DFT results

trigonal Te (P3₁21, trigonal), -1.5% (101̄0) biaxial strain / PBE+D3(BJ) / energy relative to the unstrained cell: 3.465 meV/atom / mean in-plane stress, positive in tension: -1.070 GPa
CdZnO₂ (R3m, rhombohedral), +0.5% (112̄0) biaxial strain / SevenNet-l3i5+D3(BJ) (machine-learned potential) / energy relative to the unstrained cell: 0.357 meV/atom / mean in-plane stress, positive in tension: 0.804 GPa